Calculated properties

| formula | space group | expt. | method | remark | result |
|---|---|---|---|---|---|
| ZrFe2SiC | Cmcm | - | r2SCAN | - | heat of formation -0.44 eV/atom |
| AuPtCaSr | Amm2 | - | r2SCAN | - | absorption cross section per unit volume of a small sphere in water from 400 to 700 nm 18 μm²/μm³; absorption cross section per unit volume of a small sphere in water from 700 to 1350 nm 10 μm²/μm³ |
| Al$_{11}$CuLa | C2/m | - | r2SCAN | - | n(La 5d) per atom summed over filled states 2.4; lanthanum 5d band centre (filled states only, Fermi level at zero) -2.74 eV; n(La 4f) per atom summed over filled states 0.2; lanthanum 4f band centre (filled states only, Fermi level at zero) -1.11 eV; n(Cu 3d) per atom summed over filled states 9.7; copper 3d band centre (filled states only, Fermi level at zero) -4.08 eV |
| InScLa | P4/nmm | - | r2SCAN | - | minimum Sc–In interatomic distance 3.05 angstrom; minimum La–In interatomic distance 3.43 angstrom |
| InBa$_2$Ge$_2$ | C2/m | - | r2SCAN | - | average QTAIM charge of Ba 1.18 e; average QTAIM charge of In -0.39 e; average QTAIM charge of Ge -0.98 e |
| ordered YIn$_{0.5}$Al$_{0.5}$ | Amm2 | - | r2SCAN | - | heat of formation -0.54 eV/atom |
| Sc3SnSe2 | Immm | - | r2SCAN | - | unscreened Drude plasma energy 3.69 eV; smallest eigenvalue of the unscreened plasma frequency tensor 3.42 eV; lowest-energy plasmon 17.33 eV; fraction of incident sunlight absorbed by an opaque specimen 56 %; luminous transmittance of a 10 nm thick film 35 %; width of the photon-energy range with hyperbolic dispersion 0.00 eV |
| CoF8HfNa2 | Cmmm, #65 | - | HSE06 | - | calculated smallest direct gap 5.05 eV; calculated band-gap energy (incl. SOC) 5.03 eV |
| Hf$_3$CBi$_2$ | Immm | - | r2SCAN+rVV10 | - | incompressibility 59 GPa |
| IrMo$_2$B$_2$ | P4/mbm | - | r2SCAN | - | colour parameter L* 79; CIELAB red-green coordinate a* 0.00; CIELAB b* -2; chroma (C*$_{ab}$) 2 |
| Al$_2$ZnTe$_3$Se | P1 | - | GW (G0W0 from r2SCAN) | - | calculated smallest direct gap 3.01 eV; quasiparticle renormalization factor Z at the VBM 0.78; QP weight at the CBM 0.79; calculated band-gap energy (incl. SOC) 2.65 eV; calculated minimum direct band gap with spin-orbit coupling 2.81 eV |
| Co$_4$TiGe$_6$ | I$\bar{4}$2m | - | r2SCAN | - | heat of formation -0.11 eV/atom |
| ReZnLi$_4$O$_6$ | C2 | - | r2SCAN shifted to the HSE06 gap | - | n (E ∥ b, λ = 589 nm) 0.20; n (E ∥ a, λ = 589 nm) 1.27; RI (λ = 589 nm, ⊥ ab plane) 2.30 |
| RbBiP2S6 | P21 | - | r2SCAN+rVV10 shifted to the HSE06 gap | - | n(0) 2.49; ε$_∞$ 6.20; refractive index at 589 nm 2.67; Δn (long-wavelength limit) 0.056; optical birefringence at 589 nm 0.062; Abbe no. 11 |
| Ba$_8$As$_5$I | I$\bar{4}$ | - | r2SCAN + SOC | - | spin splitting ΔE$_{VB}$ 6 meV; linear-in-k valence-band spin-splitting parameter 0.17 eV Å; conduction-band spin splitting Δ$_c$ 0.00 meV |
| Ca5GeSe6 | C2/m | - | r2SCAN+rVV10 | - | bulk-to-shear modulus ratio 1.50; longitudinal acoustic velocity 5.05 km s⁻¹; v$_t$ 3.00 km s⁻¹; mean sound speed 3.32 km s⁻¹; Debye temperature T$_D$ 337 K; minimum lattice thermal conductivity κ$_{min}$ 0.71 W/(m K) |
| AuBr$_3$ | P2$_1$/c | - | r2SCAN+rVV10 | - | calculated minimum direct band gap with spin-orbit coupling 0.98 eV |
| C$_8$H$_{18}$N$_3$OP | P$\bar{1}$ | - | r2SCAN+rVV10 shifted to the HSE06 gap | - | n(0) 1.59; ε$_∞$ 2.52; refractive index at 589 nm 1.60; Δn (long-wavelength limit) 0.032; optical birefringence at 589 nm 0.035; Abbe no. 64 |
| Li2GeO3 | C2/m | Li2GeO3 (phase not stated): optical gap = 6.0 eV (approximate value, photoluminescence) | HSE06 | - | calculated bandgap 6.42 eV |
| LiHfSnS4 | Imma | - | r2SCAN | - | Drude plasma energy ħΩ_p 2.51 eV; root-mean-square Fermi velocity 4.62 ×10⁵ m/s; ρλ 40.3 ×10⁻¹⁶ Ω m²; minimum unscreened plasma frequency 1.79 eV; largest principal plasma frequency 3.22 eV; ρλ product along the best axis 28.1 ×10⁻¹⁶ Ω m² |
| CsGeSbBr6 | P312 | - | r2SCAN+rVV10 | - | minimum Ge–Br interatomic distance 2.80 angstrom; minimum Sb–Br interatomic distance 2.81 angstrom; minimum Cs–Br interatomic distance 3.56 angstrom |
| Ga$_6$PdSr | P4/mmm | - | r2SCAN | - | ε$_2$^inter(0.5 eV) 53; ε$_2$^inter(0.75 eV) 47; ε$_2$^inter(1 eV) 34; ε$_2$^inter(1.25 eV) 24; ε$_2$^inter(1.5 eV) 20; ε$_2$^inter(2 eV) 19 |
| Al6PdRhSr2 | R-3m, #166 | - | r2SCAN | metallic, and in good metals electrons carry most of the heat | bulk-to-shear modulus ratio 1.70; longitudinal acoustic velocity 5.77 km s⁻¹; v$_t$ 3.31 km s⁻¹; mean sound speed 3.68 km s⁻¹; Debye temperature T$_D$ 394 K; minimum lattice thermal conductivity κ$_{min}$ 0.89 W/(m K) |
| MoZrHf$_4$ | C2/m | - | r2SCAN | - | Drude plasma energy ħΩ_p 3.61 eV; root-mean-square Fermi velocity 3.11 ×10⁵ m/s; ρλ 12.8 ×10⁻¹⁶ Ω m²; minimum unscreened plasma frequency 2.96 eV; largest principal plasma frequency 4.44 eV; ρλ product along the best axis 8.74 ×10⁻¹⁶ Ω m² |
| Y$_4$AsTe$_3$ | Cmmm | - | r2SCAN+rVV10 | - | minimum Y–As interatomic distance 2.83 angstrom; minimum Y–Te interatomic distance 3.04 angstrom |
| Ga$_3$RhCo$_2$Zr$_3$ | P$\bar{6}$2m | - | r2SCAN | - | electric field gradient V$_{zz}$ at Zr 2.81 ×10²¹ V/m²; (V$_{xx}$ − V$_{yy}$)/V$_{zz}$ at the Zr site 0.17; absolute value of eQV_zz/h at the zirconium nucleus 12.0 MHz; maximum zirconium nuclear quadrupole resonance (NQR) frequency 3.57 MHz; electric field gradient V$_{zz}$ at Co 8.93 ×10²¹ V/m²; (V$_{xx}$ − V$_{yy}$)/V$_{zz}$ at the Co site 0.00 |
| Sn$_3$Lu$_5$ | P6$_3$/mcm | - | r2SCAN | - | minimum Lu–Sn interatomic distance 3.00 angstrom |
| PaAgI$_6$ | C2/m | - | r2SCAN+rVV10 | - | electric field gradient V$_{zz}$ at Ag 6.08 ×10²¹ V/m²; (V$_{xx}$ − V$_{yy}$)/V$_{zz}$ at the Ag site 0.02; electric field gradient V$_{zz}$ at Pa 7.43 ×10²¹ V/m²; (V$_{xx}$ − V$_{yy}$)/V$_{zz}$ at the Pa site 0.28 |
| La2MnAgN | P4/mmm | - | r2SCAN | - | n(La 5d) per atom summed over filled states 2.1; lanthanum 5d band centre (filled states only, Fermi level at zero) -2.01 eV; n(La 4f) per atom summed over filled states 0.2; lanthanum 4f band centre (filled states only, Fermi level at zero) -2.04 eV; n(Mn 3d) per atom summed over filled states 5.4; manganese 3d band centre (filled states only, Fermi level at zero) -2.92 eV |
| Sc6AlTe2 | P-62m | - | r2SCAN | - | average QTAIM charge of Sc 1.15 e; average QTAIM charge of Al -3.08 e; average QTAIM charge of Te -1.91 e |
| Co2AlGe | P4/mmm | - | r2SCAN | - | reflectance trough wavelength 700 nm; dip reflectance 38 % |
| TlMo2O2Cl7 | P-1 | - | HSE06 | - | size of the largest magnetic moment inside any molybdenum atomic sphere 0.38 Bohr magnetons |